MgV2O2F8 [#12]; r2SCAN+rVV10; elastic constant (C44) 5.8 GPa; elastic constant (C55) 4.9 GPa; elastic constant (C66) 5.2 GPa; elastic constant (C15) 2.9 GPa; elastic constant (C25) -0.4 GPa; elastic constant (C35) 2.3 GPa
La-Co-Ag compound La8Co2Ag3 [#12]; DFT-r2SCAN; site moments (Co) 0.07 μB